BaSr3Sc2O6 (C2); r2SCAN meta-GGA; density of states within about 0.4 eV of the Fermi energy 0.235 states/eV per atom
hexagonal Laves phase Mn2Co3Ge (#194), -0.5% biaxial strain in the (11-20) plane; HSE06 hybrid DFT; density of states within about 0.4 eV of the Fermi energy 0.311 states/eV per atom; spin polarization near the Fermi level -14.48 %; maximum atom-resolved spin moment 4.176 μ_B; strain energy 0.491 meV per atom; mean in-plane stress (negative in compression) -1.333 GPa
CoPt2Ni3Si6 (#99); DFT-LDA; density of states within about 0.4 eV of the Fermi energy 0.292 states/eV per atom
Hf3Ta2SbN6 (#156); SOGGA; density of states within about 0.4 eV of the Fermi energy 0.193 states/eV per atom
La4CuO7 (#12); r2SCAN meta-GGA; density of states within about 0.4 eV of the Fermi energy 0.063 states/eV per atom
Fe5PtPdNi (#38); r2SCAN meta-GGA; density of states within about 0.4 eV of the Fermi energy 0.696 states/eV per atom; spin polarization near the Fermi level -62.11 %; maximum atom-resolved spin moment 2.981 μ_B
Ge8Bi2AsP3 (Pm), on the lattice of Sn8Bi2AsP3; DFT-LDA; density of states within about 0.4 eV of the Fermi energy 0.320 states/eV per atom
HfMo2CrN4 (#187), P-6m2 order with 14% unlike pairs; r2SCAN meta-GGA; density of states within about 0.4 eV of the Fermi energy 0.330 states/eV per atom; spin polarization near the Fermi level 12.88 %; maximum atom-resolved spin moment 2.352 μ_B
Mo3Co4Ni5 (#123), -0.75% uniaxial strain along [110]; DFT (PBEsol); density of states within about 0.4 eV of the Fermi energy 1.278 states/eV per atom; strain energy 0.584 meV per atom; tension-positive uniaxial stress -2.308 GPa
GeSn3S5Te3 (#156), on the lattice of ZrSn3S5Te3; mBEEF; density of states within about 0.4 eV of the Fermi energy 0.295 states/eV per atom
Ag3Mn3VSe8 (#166); HLE17; density of states within about 0.4 eV of the Fermi energy 0.394 states/eV per atom; spin polarization near the Fermi level 89.84 %; maximum atom-resolved spin moment 4.116 μ_B
Mg2MoS5 (#63), at 15 GPa; r2SCAN meta-GGA; density of states within about 0.4 eV of the Fermi energy 0.348 states/eV per atom
Ti6NbAl5 (#65), +2.4% biaxial strain in the (010) plane; r2SCAN+SOC; density of states within about 0.4 eV of the Fermi energy 0.816 states/eV per atom
GeSi10C5 (#156), at 4 GPa; r2SCAN meta-GGA; density of states within about 0.4 eV of the Fermi energy 0.233 states/eV per atom
TaW3Se8 (#187), -2% uniaxial strain along [11-20]; HSE06+D3(BJ); density of states within about 0.4 eV of the Fermi energy 0.151 states/eV per atom
PuCo2Si2 (#69), +2.25% uniaxial strain along [100]; MS-PBEl (remark: doubtful); density of states within about 0.4 eV of the Fermi energy 1.485 states/eV per atom; spin polarization near the Fermi level 69.78 %; maximum atom-resolved spin moment 4.881 μ_B
Ni4AgSe8 (F-43m); DFT (PBEsol); density of states within about 0.4 eV of the Fermi energy 0.587 states/eV per atom
Rh2CoBi (#139), spins up-up-down; r2SCAN meta-GGA; density of states within about 0.4 eV of the Fermi energy 0.449 states/eV per atom; spin polarization near the Fermi level -2.93 %; maximum atom-resolved spin moment 2.113 μ_B; total energy relative to the calculation initialised with parallel magnetic moments 73.10 meV per Co atom
Cu3SeF8 (C222), on the lattice of Cu3TeF8; DFT (PBEsol); density of states within about 0.4 eV of the Fermi energy 0.482 states/eV per atom; spin polarization near the Fermi level -63.66 %; maximum atom-resolved spin moment 0.342 μ_B
Fe7Au9 (#139), on the lattice of Fe7Pd9; r2SCAN meta-GGA; density of states within about 0.4 eV of the Fermi energy 0.969 states/eV per atom; spin polarization near the Fermi level -20.00 %; maximum atom-resolved spin moment 3.128 μ_B
Zr2TiPt4Si4 (Immm), +1.2% uniaxial strain along [010]; DFT (PBEsol); density of states within about 0.4 eV of the Fermi energy 0.404 states/eV per atom; strain energy 1.619 meV per atom; tension-positive uniaxial stress 2.765 GPa
CoAuCuBi3 (#164); DFT-LDA; density of states within about 0.4 eV of the Fermi energy 0.680 states/eV per atom
CV2 (Pbcn), at 2.5 GPa; DFT (PBEsol); density of states within about 0.4 eV of the Fermi energy 0.654 states/eV per atom
Mn2FePd9 (#164); r2SCAN meta-GGA; density of states within about 0.4 eV of the Fermi energy 0.683 states/eV per atom; spin polarization near the Fermi level -27.56 %; maximum atom-resolved spin moment 4.243 μ_B
Ti5Co2 (#15), -2% uniaxial strain along [010]; r2SCAN meta-GGA (remark: doubtful: the average over energy may be far from the value at the Fermi level itself, and can even change the other way); density of states within about 0.4 eV of the Fermi energy 0.867 states/eV per atom
BaSr3Cd4Bi4S2 (#38); DFT (PBEsol); density of states within about 0.4 eV of the Fermi energy 0.349 states/eV per atom
BaSrNi2Rh4In8 (#10); HISS+SOC; density of states within about 0.4 eV of the Fermi energy 0.401 states/eV per atom
TiAl2 (#141), +3% biaxial strain in the (001) plane, other dimensions held; DFT (PBEsol); density of states within about 0.4 eV of the Fermi energy 0.486 states/eV per atom; strain energy 22.18 meV per atom; mean in-plane stress (negative in compression) 7.255 GPa
DyNiSb (P42/mmc); DFT (PBEsol); density of states within about 0.4 eV of the Fermi energy 2.082 states/eV per atom; spin polarization near the Fermi level -71.68 %; maximum atom-resolved spin moment 4.650 μ_B; configurational energy (F-43m ordering taken as zero) 402.2 meV per atom
FeCoAl2 (#141); DFT-LDA; density of states within about 0.4 eV of the Fermi energy 0.790 states/eV per atom; spin polarization near the Fermi level -28.13 %; shear modulus (VRH average) 127.1 GPa; VRH Young's modulus 316.6 GPa; highest zone-center phonon frequency of the computed cell 415.7 cm⁻¹; maximum atom-resolved spin moment 0.429 μ_B
Cr3W6Re2 (#12); HSE06 hybrid DFT; density of states within about 0.4 eV of the Fermi energy 0.557 states/eV per atom
Nb11W (Immm), +1.5% uniaxial strain along [010]; SOGGA; density of states within about 0.4 eV of the Fermi energy 1.330 states/eV per atom